* K3CsSSe (space group R3m): RPA@r2SCAN ΔE_mix vs. R-3m Cs4SSe and R-3m K4SSe 20.31 meV atom⁻¹
* K2Cs2SSe (space group R3m): AM05 (remark: doubtful: it includes the strain energy of another functional's geometry) ΔE_mix vs. R-3m Cs4SSe and R-3m K4SSe 33.21 meV atom⁻¹